Simulation summary

We ran r2SCAN ΔSCF on r2SCAN+rVV10 geometries on a surface Hf atom (bonded to 3 O and 3 F, and to F of the adsorbate; 2.7 Å below the adsorbate-free surface's top heavy atom) beside intact adsorbed XeF2 on a-HfO<sub>2</sub> (6.7 F/nm²) (adsorbed at a surface density of 0.84 × 10¹⁴ per cm²) (remark: its lab check passed, but had no case like this; one small patch, and a learned potential made the glass; the surface is metastable, as it has a lower form; its calibration, in a metal, may not carry over; at best metastable, as a reacted form is lower; less sure for a transition metal in a compound) and found that its E<sub>B</sub>(Hf 4f7/2) (adsorbate-free surface E<sub>vac</sub> = 0, calibrated to one experimental line) is 22.72 eV.

We ran PBEsol ΔSCF on r2SCAN+rVV10 geometries on a Hf atom (in C6H17HfN2O; bonded to O and 2 N, and to 3 O of the surface) of the adsorbed product of the step O-Hf(NEtMe)3* + H2O → O-Hf(NEtMe)2(OH)* + HNEtMe (earlier: Hf(NEtMe)4 binds at O-H and loses NEtMe as HNEtMe) on amorphous InGaZnO<sub>4</sub> surface with OH at an areal density of 6.9 nm⁻² (adsorbed at a surface density of 0.86 × 10¹⁴ per cm²) (remark: its lab check passed, but had no case like this; one small patch, and a learned potential made the glass; the surface is metastable, as it has a lower form; its calibration, in a metal, may not carry over; the product may have lower forms; less sure for a transition metal in a compound) and found that its E<sub>B</sub>(Hf 4f7/2) (adsorbate-free surface E<sub>vac</sub> = 0, calibrated to one experimental line) is 20.10 eV.

When a Hf atom (in Cl3Hf; bonded to 3 Cl, and to C of the surface) of the adsorbed product of the step C-H* + HfCl4 → C-HfCl3* + HCl on diamond(111), with one H on each top C atom (adsorbed at a surface density of 1.14 × 10¹⁴ per cm²) is calculated with PBEsol ΔSCF on r2SCAN+rVV10 geometries (remark: its lab check passed, but had no case like this; its calibration, in a metal, may not carry over; the product may have lower forms; less sure, as electrons probably drifted into a level that the hole pulls down; less sure for a transition metal in a compound), the E<sub>B</sub>(Hf 4f7/2) (adsorbate-free surface E<sub>vac</sub> = 0, calibrated to one experimental line) is 21.21 eV.

We ran HSE06 ΔSCF on r2SCAN+rVV10 geometries on a Hf atom (bonded to 4 N, and to N of the surface) of intact adsorbed Hf(NMe2)4 on clean β-Si<sub>3</sub>N<sub>4</sub>(10-10) surface (adsorbed at a surface density of 0.76 × 10¹⁴ per cm²) (remark: its lab check passed, but had no case like this; its calibration, in a metal, may not carry over; at best metastable, as a reacted form is lower; a bond of the surface opens; less sure, as electrons probably drifted into a level that the hole pulls down; less sure for a transition metal in a compound) and found that its E<sub>B</sub>(Hf 4f7/2) (adsorbate-free surface E<sub>vac</sub> = 0, calibrated to one experimental line) is 22.71 eV.